{"formula": "AlGaN6Y4", "sg": "C2/m, no. 12", "xc": "DFT-HSE06", "mean distance d_avg of the 6 nearest atoms from the Al site [Å]": 2.203}
{"formula": "CoFe8", "sg": "I4/mmm, no. 139", "xc": "PET-OMat-S (machine-learned potential)", "B0 [GPa]": 139}
{"formula": "PbZn2O3", "sg": "Immm", "xc": "DFT-r2SCAN", "electron effective mass m* [m0]": 0.86}
{"formula": "Cd4SSe2Te", "sg": "P-4m2, no. 115", "xc": "DFT-PBEsol", "directionally averaged hole effective mass (harmonic mean) [m0]": 0.143}
{"formula": "AlInSe2", "sg": "R-3m, no. 166", "xc": "DFT-PBEsol", "calculated band gap [eV]": 0.00}
{"formula": "PbSiTa4V6", "sg": "P-3m1, no. 164", "xc": "DFT-PBEsol", "cell volume per atom [Å3/atom]": 15.2}
{"formula": "CoGeLa", "sg": "I41md, no. 109", "xc": "DFT-PBEsol", "electronic density of states near the Fermi level (within about 0.2 eV) [states/eV per atom]": 0.824, "shear modulus (VRH average) [GPa]": 27.24, "isotropic Young's modulus in the Voigt–Reuss–Hill (VRH) scheme [GPa]": 75.01, "elastic stiffness c11 [GPa]": 151.3, "elastic stiffness c12 [GPa]": 61.24, "elastic stiffness c13 [GPa]": 85.91}
{"formula": "fergusonite LuO4Ta", "sg": "C2/c, no. 15", "xc": "SOGGA11", "calculated band gap [eV]": 4.39}
{"formula": "PdPtAgZn", "sg": "I4/mmm", "xc": "DFT (LDA)", "E_form [eV per atom]": -0.34}
{"formula": "Mn2IrRu2PtAl2", "sg": "P-4m2", "xc": "DFT (LDA)", "magnetization M [μB per atom]": 0.88}
{"formula": "NbV2Pb6", "sg": "C222", "xc": "DFT-PBEsol", "cell volume per atom [Å3/atom]": 22.3}
{"formula": "AlFe3", "sg": "I4/mmm, no. 139", "case": "(001) in-plane biaxial strain of -1%", "measured": "unstrained AlFe3 (D03, Fm-3m): ordered moment 1.46 μB (for Fe, 298 K, A site, neutron diffraction)", "xc": "DFT-r2SCAN", "electronic density of states near the Fermi level (within about 0.2 eV) [states/eV per atom]": 0.752, "spin polarization near EF [%]": -47.80, "largest on-site spin moment [Bohr magnetons]": 2.552}
{"formula": "Si", "sg": "Pm-3m, no. 221", "measured": "Si (Fd-3m): density 2.33 g/cm³ (bulk)", "xc": "DFT-PBEsol", "unit-cell parameter a [Å]": 2.517, "ρ [g/cm^3]": 2.924, "mean nearest-neighbor separation [Å]": 2.517, "shortest center-to-vertex distance in the Si coordination polyhedron [Å]": 2.517, "longest center-to-vertex distance in the Si coordination polyhedron [Å]": 2.517}
{"formula": "SnO", "sg": "Pca21", "xc": "WC", "electron effective mass m* [m0]": 0.51}
{"formula": "BaO5Sr4", "sg": "I4/m, no. 87", "xc": "DFT-r2SCAN", "cell volume per atom [Å3/atom]": 18.1}
{"formula": "Ba3SeSi", "sg": "Imma, no. 74", "xc": "SG4", "Debye temperature ΘD from the average sound velocity [K]": 137.6}